First-principles data

[r2SCAN ΔSCF] 2H-molybdenum disulfide, chlorine–vacancy complex (Cl_S–V_Mo), 2H polytype, at the measured lattice, charge -3, atom: Cl with 2 Mo at 2.45 to 2.46 Å and 5 S at 3.08 to 3.17 Å, part of the defect (remark: such values missed their lab check, which had only other elements): core-level Cl 2p binding-energy shift (relative to Cl on S's site at charge +1) = -2.92 eV, initial-state part of the Cl 2p shift (relative to Cl on S's site at charge +1) = -2.98 eV, final-state (screening) part of the Cl 2p shift (relative to Cl on S's site at charge +1) = 0.06 eV
[HSE06 ΔSCF on r2SCAN geometries] α-alumina, chlorine–lanthanum complex (Cl_O–La_Al), charge +1, atom: Cl with 3 Al at 2.14 to 2.24 Å, 1 La at 2.66 Å and 7 O at 2.68 to 2.76 Å, part of the defect (remark: such values missed their lab check, which had only other elements): core-level Cl 2p binding-energy shift (relative to Cl on O's site at charge +1) = -0.38 eV